With transition-state theory on optB88-vdW//r²SCAN+rVV10, we obtain for the reaction RuCpEt(CO)2 → Ru(C5H5)Et(CO)* + CO (RuCpEt(CO)2 = dicarbonyl(cyclopentadienyl)(ethyl)ruthenium) at a full inhibitor layer of acetylacetone (enol) (bound by Hacac + NH2* → C5H7O2* + NH3; 3.4 per nm²), less one molecule per cell, on a-Si3N4 slab terminated by NH2 (4.3 nm⁻²) and NH (4.3 nm⁻²) (cell footprint 1.16 nm², gas pressure set to 10 Pa) (remark: not checked against measurements; a higher saddle may lie on the way; its edge-sharing tetrahedra may be unusually reactive; no saddle was found; one patch of a glass that a learned potential made; the products lie above the transition state; the slab has a lower form; with estimated vibrations) a base-10 logarithm of the per-site net rate in s⁻¹ at 150 °C, assuming no competing reactions of -25.4, a base-10 logarithm of the per-site net rate in s⁻¹ at 250 °C, assuming no competing reactions of -21.0 and a base-10 logarithm of the per-site net rate in s⁻¹ at 350 °C, assuming no competing reactions of -18.0.

With DD-PBE0 on HSE06 geometries, we obtain for Ga on Zn's site next to Zn on Ga's site in InGaZnO4 [P2/m] (Ga and Zn ordered in rows, charge +1, spin 1/2, about C1 symmetry, nucleus: Zn with 4 O at 1.93 to 2.05 Å, part of the defect, 2.49 Å from the atom with the most spin) (remark: the isotropic part lacks core polarization) an isotropic hyperfine coupling constant of ⁶⁷Zn of -24.4 MHz and a ⁶⁷Zn dipolar hyperfine coupling T (A∥ = a_iso + 2T) of 2.31 MHz.

Calculations on intralayer Mo interstitial in free-standing monolayer 2H-WSe2 with r²SCAN+rVV10 (remark: the same atoms are lower as another defect; not checked against measurements) yield a binding energy of the free neutral atom to the sheet (positive if bound) of 0.83 eV.

With PBE0-D3(BJ), we obtain for the gas-phase reaction [Ga(NEt2)]2 → 2 Ga(NEt2) (remark: not checked against measurements) a dissociation enthalpy (T = 298 K) of 76.7 kJ mol⁻¹ and an entropy of reaction at 298 K and 1 bar of 178 J/(mol K).

Calculations on gaseous V(NH2)⁻ (quartet, anion of: amidovanadium) with ωB97X-D3(BJ) yield a harmonic vibrational frequency of mode 1 of 6 (ascending order) of 338 1/cm, a harmonic vibrational frequency of mode 2 of 6 (ascending order) of 461 1/cm, a harmonic vibrational frequency of mode 3 of 6 (ascending order) of 575 1/cm, a harmonic vibrational frequency of mode 4 of 6 (ascending order) of 1545 1/cm, a harmonic vibrational frequency of mode 5 of 6 (ascending order) of 3514 1/cm and a harmonic vibrational frequency of mode 6 of 6 (ascending order) of 3605 1/cm.

With RPBE//rev-vdW-DF2, we obtain for the reaction Mo(C2H5)Cp2Cl* → MoCp2Cl* + C2H5* on Mo(110) (remark: a lower path, on which other bonds change too, may exist) a barrier height from the adsorbed reactant to the transition state of 0.92 eV.

With B2GP-PLYP-D3(BJ)//ωB97X-D3(BJ), we obtain for the loss of Cl⁻ from CCl3I on gas-phase electron attachment to leave neutral CCl2I (remark: not checked against measurements) a thermodynamic threshold energy at 0 K of -0.72 eV.

Calculations on the O2 interstitial in amorphous In-Ga oxide with a cation ratio of In:Ga = 1:2 (next to a void, where at charge 0 it settles as triplet-state O2, both O atoms lacking metal bonds, Fermi level at the bottom of the conduction band, O2 gas as the reference state) with r2SCAN meta-GGA (remark: a learned potential made the glass; not checked against measurements, and a related check on crystals missed; without dispersion; one site in one model; includes a lasting rearrangement of the glass) yield a formation energy at charge -2 of 0.17 eV.

With r²SCAN with semicore states, we obtain for an O atom (bonded to 1 In, 1 Ga and 2 Zn at 1.89 to 2.24 Å) in non-crystalline In–Ga–Zn oxide with [In]:[Ga]:[Zn] = 1:3:2 (defect-free quenched configuration #3) (remark: such values missed their lab check; a learned potential made the glass) a ¹⁷O quadrupole coupling constant (C_Q) of -2.37 MHz.

With rev-vdW-DF2, we obtain for an ordered monolayer of the amine C6H7N (R-NH2 → RNH2*, R = phenyl) on bare Cu2O(111) surface (4.84 molecules/nm², 3 per cell) (remark: not checked against measurements; a non-stoichiometric surface may be more stable; not every molecule is bonded to the surface; includes a rearrangement of the surface) an energy change per molecule on reaction of the gas with the uncoated surface (negative if energy is released) of -1.32 eV and an area-normalised energy of reaction between the uncoated substrate and the vapour (negative when exothermic) of -6.4 eV/nm².

With transition-state theory on CCSD(T)//PBE0-D3(BJ) with Lindemann falloff, we obtain for the gas-phase reaction AlHI2 → AlI + HI (remark: the same calculation in ωB97M-V missed its lab check on main-group rates) a log10 k(T, p) in s⁻¹ for T = 300 °C, p = 100 Pa, bath gas N2 of -10.2.

Calculations on the initial uptake of HfCl4 after the inhibitor tris(dimethylamino)(methyl)silane (100 Pa; a layer with a one-molecule gap in each cell wherever it stays) on bare tungsten(110) versus amorphous SiO2, OH coverage 4.1 nm⁻² (partial pressure of the precursor: 10 Pa) with transition-state theory on optB88-vdW//r²SCAN+rVV10 (no better than guessing on published processes) (remark: r2SCAN+rVV10 missed its lab check on sticking probabilities; first steps on ideal surfaces, not a film's selectivity; one patch of a glass that a learned potential made; the slab has a lower form; this approach missed its lab check on selectivity; uptake on SiO2 may be too high; uptake on W(110) may be too high) yield a log10(R_W(110)/R_SiO2) for uptake at 150 °C of 0.0, a log10(R_W(110)/R_SiO2) for uptake at 250 °C of 0.0 and a log10(R_W(110)/R_SiO2) for uptake at 350 °C of 0.0.